First-principles data

compound, symmetry, case, experiment, method, result
AlPdLa, Pnma, keeping the GdPdAl lattice, -, v2-sregTM, mean density of states in a window of roughly ±0.4 eV centred on E_F 0.476 states/eV per atom
W13Ta3, Amm2, [010] axis strained uniaxially by -1%, -, r2SCAN, "mean density of states in a window of roughly ±0.4 eV centred on E_F 0.361 states/eV per atom; energy difference ΔE with respect to the unstrained lattice 1.728 meV/atom; uniaxial stress (+ tensile, − compressive) -3.365 GPa"
SnNi6Sc4Ge3, Pm, -, -, PBEsol, mean density of states in a window of roughly ±0.4 eV centred on E_F 0.644 states/eV per atom
Hf4CP, I41md, -, -, r²SCAN+rVV10, mean density of states in a window of roughly ±0.4 eV centred on E_F 0.421 states/eV per atom
Ag2Pt9Cr, P4/mmm, antiferromagnetic order between adjacent (100) planes, -, PBEsol, mean density of states in a window of roughly ±0.4 eV centred on E_F 1.039 states/eV per atom; highest spin magnetic moment among all atomic sites 2.430 Bohr magnetons; energy difference ΔE relative to the ferromagnetically initialised solution 13.62 meV per Cr atom
Co12Mo2WTa, P-6m2, -2% equibiaxial strain in (0001), -, r2SCAN, mean density of states in a window of roughly ±0.4 eV centred on E_F 0.654 states/eV per atom; electron spin polarization in an energy window around E_F -11.83 %; highest spin magnetic moment among all atomic sites 0.823 Bohr magnetons; energy difference ΔE with respect to the unstrained lattice 17.83 meV/atom; average of the two in-plane principal stresses (tension taken as positive) -12.73 GPa
Ir2Cu2Ag2Ni, P1, "P1-ordered, unlike-pair fraction 46%", -, r2SCAN, mean density of states in a window of roughly ±0.4 eV centred on E_F 0.806 states/eV per atom; relative energy taking the Cm atomic ordering with 82% unlike-species pairs as zero -107.3 meV/atom
PtNi2Co2Fe, Amm2, "Amm2-ordered, unlike-pair fraction 57%", -, PBEsol, mean density of states in a window of roughly ±0.4 eV centred on E_F 1.057 states/eV per atom; electron spin polarization in an energy window around E_F -45.29 %; highest spin magnetic moment among all atomic sites 2.679 Bohr magnetons; energy relative to the Cm ordering -1.023 meV/atom
TaCoSe5, Cmcm, +2.25% uniaxial strain along [100], -, r2SCAN, mean density of states in a window of roughly ±0.4 eV centred on E_F 0.603 states/eV per atom
AgNiPt4, P4/mmm, antiferromagnetic order between adjacent (100) planes, -, PBEsol, mean density of states in a window of roughly ±0.4 eV centred on E_F 1.250 states/eV per atom; highest spin magnetic moment among all atomic sites 0.272 Bohr magnetons; ΔE relative to the ferromagnetic (FM) start 19.56 meV per Ni atom
MnPd, P4/mmm, -, "MnPd (CuAuI type, P4/mmm): ordered moment 4.4 μB (for Mn, 298 K, neutron diffraction)", HSE06, mean density of states in a window of roughly ±0.4 eV centred on E_F 0.251 states/eV per atom; highest spin magnetic moment among all atomic sites 4.373 Bohr magnetons
AgNi2S4, Fd-3m, -, -, TM, mean density of states in a window of roughly ±0.4 eV centred on E_F 0.626 states/eV per atom